Al₅CuSe₆S₂ (R3m) | r2SCAN | heat of formation: -0.97 eV atom⁻¹
CsNaPo (P4/nmm) | PBEsol | heat of formation: -0.89 eV atom⁻¹
Cd3PbTe4 (P-43m) | PBEsol | heat of formation: -0.27 eV atom⁻¹
Al₃GaS₄F₄ (P3m1) | r2SCAN+D3(BJ) | heat of formation: -2.10 eV atom⁻¹